Simulation summary

PBEsol ΔSCF on r²SCAN+rVV10 geometries predicts that a surface W atom (bonded to 10 W, and to C of the adsorbate; level with the adsorbate-free surface's top heavy atom) beside intact adsorbed Ru(EtCp)2 on adsorbate-free W(110) (0.88 nm⁻² coverage) (remark: its lab check passed, but had no case like this; partly dissociated, with a bond stretched by over 18%) has a binding energy of the W 4f7/2 photoemission line (zero at the Fermi level, calibrated using one measured line) of 31.19 eV and a tungsten 4f7/2 core-electron binding energy shift (ΔCEBE) from the same level in the substrate of -0.20 eV.